First-principles data

In2SbAs (No. 122) by r2SCAN+rVV10 => F_vib including zero-point energy at 50 K 23 meV per atom, F_vib including zero-point energy at 100 K 17 meV per atom, F_vib including zero-point energy at 200 K -9 meV per atom, F_vib including zero-point energy at 298 K -47 meV per atom, F_vib including zero-point energy at 600 K -205 meV per atom, F_vib including zero-point energy at 1000 K -475 meV per atom
Sr3Ta6Si4O26 (P-62m) by r2SCAN meta-GGA => F_vib including zero-point energy at 50 K 75 meV per atom, F_vib including zero-point energy at 100 K 73 meV per atom, F_vib including zero-point energy at 200 K 63 meV per atom, F_vib including zero-point energy at 298 K 45 meV per atom, F_vib including zero-point energy at 600 K -43 meV per atom, F_vib including zero-point energy at 1000 K -213 meV per atom
GaPSe4 (I-4) by r2SCAN+rVV10 => F_vib including zero-point energy at 50 K 33 meV per atom, F_vib including zero-point energy at 100 K 28 meV per atom, F_vib including zero-point energy at 200 K 7 meV per atom, F_vib including zero-point energy at 298 K -24 meV per atom, F_vib including zero-point energy at 600 K -163 meV per atom, F_vib including zero-point energy at 1000 K -406 meV per atom
BaPtAs2O8 (No. 12) by r2SCAN meta-GGA => F_vib including zero-point energy at 50 K 73 meV per atom, F_vib including zero-point energy at 100 K 70 meV per atom, F_vib including zero-point energy at 200 K 60 meV per atom, F_vib including zero-point energy at 298 K 42 meV per atom, F_vib including zero-point energy at 600 K -48 meV per atom, F_vib including zero-point energy at 1000 K -220 meV per atom
P-AuBr by r2SCAN+rVV10 => F_vib including zero-point energy at 50 K 16 meV per atom, F_vib including zero-point energy at 100 K 6 meV per atom, F_vib including zero-point energy at 200 K -29 meV per atom, F_vib including zero-point energy at 298 K -75 meV per atom, F_vib including zero-point energy at 600 K -261 meV per atom, F_vib including zero-point energy at 1000 K -567 meV per atom
InMnZnS4 (No. 74) by r2SCAN meta-GGA => F_vib including zero-point energy at 50 K 36 meV per atom, F_vib including zero-point energy at 100 K 33 meV per atom, F_vib including zero-point energy at 200 K 17 meV per atom, F_vib including zero-point energy at 298 K -10 meV per atom, F_vib including zero-point energy at 600 K -134 meV per atom, F_vib including zero-point energy at 1000 K -357 meV per atom
chromatite (CrCaO4) by r2SCAN meta-GGA => F_vib including zero-point energy at 50 K 75 meV per atom, F_vib including zero-point energy at 100 K 73 meV per atom, F_vib including zero-point energy at 200 K 63 meV per atom, F_vib including zero-point energy at 298 K 46 meV per atom, F_vib including zero-point energy at 600 K -41 meV per atom, F_vib including zero-point energy at 1000 K -210 meV per atom
TiYSi2O7 (No. 5) by r2SCAN+U => F_vib including zero-point energy at 50 K 87 meV per atom, F_vib including zero-point energy at 100 K 86 meV per atom, F_vib including zero-point energy at 200 K 79 meV per atom, F_vib including zero-point energy at 298 K 66 meV per atom, F_vib including zero-point energy at 600 K -5 meV per atom, F_vib including zero-point energy at 1000 K -152 meV per atom
CdHgTe2 (No. 122) by r2SCAN+rVV10 => F_vib including zero-point energy at 50 K 14 meV per atom, F_vib including zero-point energy at 100 K 4 meV per atom, F_vib including zero-point energy at 200 K -32 meV per atom, F_vib including zero-point energy at 298 K -79 meV per atom, F_vib including zero-point energy at 600 K -269 meV per atom, F_vib including zero-point energy at 1000 K -581 meV per atom
Cr3InMn2Se8 (No. 166) by r2SCAN meta-GGA => F_vib including zero-point energy at 50 K 30 meV per atom, F_vib including zero-point energy at 100 K 26 meV per atom, F_vib including zero-point energy at 200 K 7 meV per atom, F_vib including zero-point energy at 298 K -23 meV per atom, F_vib including zero-point energy at 600 K -158 meV per atom, F_vib including zero-point energy at 1000 K -397 meV per atom
BaSe (No. 221) by r2SCAN+rVV10 => F_vib including zero-point energy at 50 K 15 meV per atom, F_vib including zero-point energy at 100 K 7 meV per atom, F_vib including zero-point energy at 200 K -25 meV per atom, F_vib including zero-point energy at 298 K -69 meV per atom, F_vib including zero-point energy at 600 K -249 meV per atom, F_vib including zero-point energy at 1000 K -548 meV per atom
MgCa5Te6 (No. 12) by r2SCAN+rVV10 => F_vib including zero-point energy at 50 K 23 meV per atom, F_vib including zero-point energy at 100 K 17 meV per atom, F_vib including zero-point energy at 200 K -8 meV per atom, F_vib including zero-point energy at 298 K -44 meV per atom, F_vib including zero-point energy at 600 K -200 meV per atom, F_vib including zero-point energy at 1000 K -466 meV per atom
Y3O3S (No. 148) by r2SCAN meta-GGA => F_vib including zero-point energy at 50 K 53 meV per atom, F_vib including zero-point energy at 100 K 52 meV per atom, F_vib including zero-point energy at 200 K 42 meV per atom, F_vib including zero-point energy at 298 K 23 meV per atom, F_vib including zero-point energy at 600 K -73 meV per atom, F_vib including zero-point energy at 1000 K -258 meV per atom
patrónite (VS4) by r2SCAN+rVV10 => F_vib including zero-point energy at 50 K 50 meV per atom, F_vib including zero-point energy at 100 K 47 meV per atom, F_vib including zero-point energy at 200 K 34 meV per atom, F_vib including zero-point energy at 298 K 12 meV per atom, F_vib including zero-point energy at 600 K -94 meV per atom, F_vib including zero-point energy at 1000 K -292 meV per atom
HfNI (R-3m) by r2SCAN+rVV10 => F_vib including zero-point energy at 50 K 48 meV per atom, F_vib including zero-point energy at 100 K 45 meV per atom, F_vib including zero-point energy at 200 K 28 meV per atom, F_vib including zero-point energy at 298 K 3 meV per atom, F_vib including zero-point energy at 600 K -115 meV per atom, F_vib including zero-point energy at 1000 K -328 meV per atom
AgBiOSe (P4/nmm) by r2SCAN meta-GGA => F_vib including zero-point energy at 50 K 27 meV per atom, F_vib including zero-point energy at 100 K 21 meV per atom, F_vib including zero-point energy at 200 K -5 meV per atom, F_vib including zero-point energy at 298 K -42 meV per atom, F_vib including zero-point energy at 600 K -197 meV per atom, F_vib including zero-point energy at 1000 K -461 meV per atom